Computed values

We ran r2SCAN+rVV10 on a top Si atom (originally bonded to 4 O) carrying 2 Me2amd (the surface has 2 H on its O atoms; Me2amd = N,N'-dimethylacetamidinate) on a-SiO2, 1.4 free OH per square nanometre (simulation cell with a 1.45 nm² cross-section parallel to the surface) (remark: a state may be metastable; another Si also takes a fifth neighbour, which the equation doesn't show; one patch of a glass that a learned potential made; the site is in a strained three-membered ring; the surface is metastable, as it has a lower form) and found that its outward atomic displacement of Si is 1.84 Å and its CN of Si to the surface (remaining bonds, excluding ligands) is 1.